{"formula": "CsLi2Au4", "sg": "P4/mmm", "xc": "GGA-PBEsol", "bulk modulus [GPa]": 53}
{"formula": "NaSbTe2", "sg": "C2/c", "xc": "r2SCAN+rVV10", "bulk modulus [GPa]": 20}
{"formula": "MgZnWO5", "sg": "C2/m", "xc": "r²SCAN", "bulk modulus [GPa]": 56}
{"formula": "AgCu3Al4O8", "sg": "R-3m", "xc": "r²SCAN", "bulk modulus [GPa]": 184}
{"formula": "Li2MnW3O12", "sg": "P2/c", "xc": "r2SCAN+U", "bulk modulus [GPa]": 116}
{"formula": "Y2IrGe6", "sg": "Cmce", "xc": "r²SCAN", "bulk modulus [GPa]": 104}
{"formula": "PdAl", "sg": "P213", "xc": "r²SCAN", "bulk modulus [GPa]": 166}
{"formula": "LiNb2S4", "sg": "R-3m", "xc": "r2SCAN+rVV10", "bulk modulus [GPa]": 64}
{"formula": "Sc3Zr3In2", "sg": "R-3m", "xc": "r²SCAN", "bulk modulus [GPa]": 81}
{"formula": "IrAl", "sg": "P213", "xc": "r²SCAN", "bulk modulus [GPa]": 227}
{"formula": "Sn3NbOF11", "sg": "P1", "xc": "r²SCAN", "bulk modulus [GPa]": 18}
{"formula": "K5As4", "sg": "P1", "xc": "r2SCAN+rVV10", "bulk modulus [GPa]": 13}